Simulation summary

| formula | symmetry | case | method | remark | energy relative to the 1T phase [meV per atom] |
|---|---|---|---|---|---|
| CrSe2 | Fd-3m | - | MACE-MPA-0 (machine-learned potential) | doubtful: it includes the strain energy of another functional's geometry | 20.14 |
| SnS2 | P63/mmc | - | LDA | - | 271.4 |
| tetragonal hafnium disulphide | I-42d, no. 122 | - | PBE | doubtful: it includes the strain energy of another functional's geometry | 316.3 |
| cubic hafnium ditelluride | Pa-3, no. 205 | - | LDA (VWN) | doubtful: it includes the strain energy of another functional's geometry | 282.6 |
| CrS2 | Fd-3m | started as R-3m | r2SCAN | doubtful: it includes the strain energy of another functional's geometry | 21.57 |
| cubic chromium ditelluride | Pa-3, no. 205 | - | PBEsol | doubtful: it includes the strain energy of another functional's geometry | 36.31 |